Calculated properties

We ran PBEsol on a MgY2C2(11-20) slab (space group No. 187) (5.6 Å film) and found that its mean distance to the nearest neighbour is 2.232 Å, its distance between the film's outermost nuclei is 3.710 Å and its shortest distance between two atoms is 2.057 Å. When InGaSSe (space group R3m) is calculated with LDA, the formation energy is -0.57 eV per atom. We ran r2SCAN on Fe3CoNi2 (space group P4/mmm) (under +1% of biaxial strain in the (001) plane) and found that its density of states within about 0.4 eV of the Fermi level is 0.758 states/eV per atom, its spin polarisation near the Fermi level is -65.09 % and its largest spin moment on one atom is 2.957 μB. We ran PBE on a (001)-oriented film of zirconium orthosilicate (ZrSiO4) (about 13 Å thick) and found that its calculated band gap is 4.08 eV.